Calculated properties

compound, case, functional, remark, "infrared intensity (per cell, field normal to the surface) [km/mol]"
alpha-cristobalite SiO2 (101) surface carrying 4.9 × 10¹⁴ single silanols/cm², "band of the Si-O stretch of O bonded to Mo and Si (mixed with the Mo-O stretch of O bonded to Mo and Si; one mode per cell) at the reacting site before the step O-MoCl3(OH)* + H2O → O-MoCl2(OH)2* + HCl (earlier: MoCl5 binds at O-H and loses Cl as HCl, then H2O replaces the grafted group's Cl with OH, releasing HCl), cell covering 1.6 square nanometres", DFT-PBEsol, not checked against measurements, 380